First-principles data

When AgSnTlS3 (Cmcm, No. 63) ((001) plane strained biaxially by +1.6%) is calculated with r²SCAN, the optical absorption threshold at 10 per micron is 1.752 eV, the 589 nm reflectivity is 34.96 %, the n(589 nm) is 3.809, the n(193 nm) is 1.429 and the Im(ñ) at 193 nm is 1.593.
When Zr2SOH2Br2 (Pm, No. 6) ([100], [010] shear strain component = +3.6%) is calculated with mTASK, the optical absorption threshold at 10 per micron is 3.707 eV, the 589 nm reflectivity is 16.56 %, the n(589 nm) is 2.373, the Im(ñ) at 589 nm is 0.000, the n(193 nm) is 2.500 and the Im(ñ) at 193 nm is 1.640.
We ran TASK on ordered Au2HfSe2.5S0.5 (Pm, No. 6) and found that its optical absorption threshold at 10 per micron is 1.971 eV, its 589 nm reflectivity is 35.60 %, its n(589 nm) is 3.844, its n(193 nm) is 1.794 and its Im(ñ) at 193 nm is 1.405.
We ran DD-RSH-CAM on CsBrI6 (R-3m, No. 166) and found that its optical absorption threshold at 10 per micron is 2.678 eV, its 589 nm reflectivity is 21.31 %, its n(589 nm) is 2.715, its n(193 nm) is 1.892 and its Im(ñ) at 193 nm is 0.043.
When Ba2LaAcO4Br2 (Amm2) (on the lattice of Ba2LaAcO4I2) is calculated with r²SCAN, the optical absorption threshold at 10 per micron is 5.105 eV, the 589 nm reflectivity is 10.55 %, the n(589 nm) is 1.962, the Im(ñ) at 589 nm is 0.000, the n(193 nm) is 2.414 and the Im(ñ) at 193 nm is 0.988.
We ran RS-DDH on Cs2TlPO4 (Imm2) and found that its optical absorption threshold at 10 per micron is 6.105 eV, its 589 nm reflectivity is 6.949 %, its n(589 nm) is 1.716, its Im(ñ) at 589 nm is 0.000, its n(193 nm) is 2.124 and its Im(ñ) at 193 nm is 0.355.
We ran M06-HF on HfSi3C4 (Amm2, No. 38) (Pm site ordering) and found that its optical absorption threshold at 10 per micron is 7.592 eV, its 589 nm reflectivity is 15.82 %, its n(589 nm) is 2.321, its Im(ñ) at 589 nm is 0.000, its n(193 nm) is 2.732 and its Im(ñ) at 193 nm is 0.000.
When BaAs3 (P21/c, No. 14) is calculated with rMS-RPBEl, the optical absorption threshold at 10 per micron is 1.628 eV, the 589 nm reflectivity is 42.24 %, the n(589 nm) is 4.225, the Im(ñ) at 589 nm is 1.399, the n(193 nm) is 1.276 and the Im(ñ) at 193 nm is 2.312.
We ran r²SCAN on K2CuAgHf2O6 (Amm2, No. 38) and found that its optical absorption threshold at 10 per micron is 3.340 eV, its 589 nm reflectivity is 13.47 %, its n(589 nm) is 2.159, its Im(ñ) at 589 nm is 0.000, its n(193 nm) is 1.927 and its Im(ñ) at 193 nm is 0.766.
We ran r²SCAN on VSn2O6 (P42/mnm) (remark: not the ground state) and found that its optical absorption threshold at 10 per micron is 2.776 eV, its 589 nm reflectivity is 18.72 %, its n(589 nm) is 2.525, its Im(ñ) at 589 nm is 0.001, its n(193 nm) is 1.869 and its Im(ñ) at 193 nm is 1.186.
When Sr3PSb (Pmmn) is calculated with DD-r²SCANH, the optical absorption threshold at 10 per micron is 2.388 eV, the 589 nm reflectivity is 28.58 %, the n(589 nm) is 3.292, the Im(ñ) at 589 nm is 0.118, the n(193 nm) is 1.385 and the Im(ñ) at 193 nm is 1.761.
We ran r²SCAN on CsMg4N2As (P4/mmm) and found that its optical absorption threshold at 10 per micron is 2.825 eV, its 589 nm reflectivity is 20.22 %, its n(589 nm) is 2.626, its Im(ñ) at 589 nm is 0.136, its n(193 nm) is 1.773 and its Im(ñ) at 193 nm is 1.532.
When Ca2OsBiO6 (R-3, No. 148) is calculated with mBJ, the optical absorption threshold at 10 per micron is 2.492 eV, the 589 nm reflectivity is 20.84 %, the n(589 nm) is 2.673, the Im(ñ) at 589 nm is 0.123, the n(193 nm) is 1.901 and the Im(ñ) at 193 nm is 1.206.
We ran PBEsol on CsIF6 (R-3, No. 148) and found that its optical absorption threshold at 10 per micron is 4.059 eV, its 589 nm reflectivity is 8.191 %, its n(589 nm) is 1.802, its Im(ñ) at 589 nm is 0.000 and its n(193 nm) is 1.847.
We ran HSE06 on Ba2BiTaO6 (R-3) (at 4 GPa) and found that its optical absorption threshold at 10 per micron is 4.251 eV, its 589 nm reflectivity is 13.84 %, its n(589 nm) is 2.185, its Im(ñ) at 589 nm is 0.000, its n(193 nm) is 2.687 and its Im(ñ) at 193 nm is 0.955.
When wurtzite GaAs (P63mc, No. 186) ([0001], [1-100] shear strain component = +5.4%) is calculated with LDA, the optical absorption threshold at 10 per micron is 1.996 eV, the 589 nm reflectivity is 40.80 %, the n(589 nm) is 4.442, the Im(ñ) at 589 nm is 0.631, the n(193 nm) is 1.029 and the Im(ñ) at 193 nm is 2.673. Experimentally, unstrained GaAs (F-43m) has a refractive index of 3.27 (infrared).